{"formula": "zinc-blende GaAs", "sg": "F-43m", "case": "Si on As's site next to Zn on Ga's site, charge -1, spin 1/2, about C3v symmetry", "xc": "HSE", "total arsenic spin population [electrons]": 0.36, "total gallium spin population [electrons]": 0.12, "total silicon spin population [electrons]": 0.38, "total zinc spin population [electrons]": 0.14}